{"compound": "Sr3GaAlAs4", "space_group": "C2, no. 5", "method": "r2SCAN+rVV10", "density [g/cm³]": 4.56, "energy above competing phases [meV/atom]": 1, "cohesive energy [eV/atom]": 3.88}
{"compound": "BaPb(BO3)2", "space_group": "R-3, no. 148", "method": "HSE06+D3", "calculated band gap [eV]": 3.85}
{"compound": "B-doped Rh Σ5(310) grain boundary", "method": "VASP (PBEsol)", "boundary energy [J/m²]": 0.626, "segregation energy [eV per solute]": -1.43, "segregation energy of the least bound solute [eV]": -1.43, "boundary expansion [Å]": 0.487}
{"compound": "LaPdGeSi2", "space_group": "I4mm, no. 107", "system": "(100) surface plane", "method": "DFT-r2SCAN", "barrier to splitting gaseous H2 in r2SCAN [eV]": 0.60, "barrier to splitting adsorbed H2 in r2SCAN [eV]": 0.74, "transition-state energy for splitting H2 in r2SCAN [eV]": 0.60, "adsorption energy of whole H2 in r2SCAN [eV]": -0.14, "energy of H2's fragments side by side in r2SCAN [eV]": -0.03}
{"compound": "AgZn2InTe4", "space_group": "I-42m, no. 121", "method": "DFT-r2SCAN", "formation energy [eV per atom]": -0.46}
{"compound": "CaRuP", "space_group": "P4/nmm, no. 129", "system": "(001) surface plane", "method": "PET-MAD", "transition-state energy for splitting N2 by a learned potential, which relaxed the structures [eV]": 1.32, "adsorption energy of whole N2 by a learned potential, which relaxed the structures [eV]": -0.36, "energy of N2's fragments side by side by a learned potential, which relaxed the structures [eV]": 0.22}
{"compound": "ZnCl2", "space_group": "R-3m, no. 166", "method": "DFT-HSE06", "calculated band gap [eV]": 5.71}
{"compound": "Zn2SiSb2I2", "space_group": "P-4m2", "system": "(001) surface", "method": "r2SCAN+D4", "ionization potential [eV]": 5.31}